{"compound": "GaSTeTl", "space_group": "Fmmm", "system": "temperature: 900, bands: hse06, doping: 19", "method": "Boltzmann transport with scattering in proportion to the density of states (r2SCAN's bands fitted to HSE06's, with spin-orbit coupling)", "thermopower at n = 10¹⁹ cm⁻³ and T = 900 K with a scattering rate proportional to the density of states [μV K⁻¹]": -299, "p-type Seebeck coefficient S (10¹⁹ cm⁻³, 900 K, DOS-proportional scattering) [μV K⁻¹]": 295}